Fe5Rh (#65) | r2SCAN | ΔEf: -0.11 eV/atom
Cs2RbUS4 (#10) | r2SCAN+rVV10 | ΔEf: -1.57 eV/atom